First-principles data

Within LAK, C2GeO2S2Si3 (P1) (remark: doubtful: it includes the strain energy of another functional's geometry) is found to have an energy of mixing from Ge2COS and Si2COS in the Cc structure of 4.484 meV/atom.